DFT results

According to r2SCAN+U, RbCrVO3F3 [Pnma] has a volume per atom of 13.9 A^3/atom.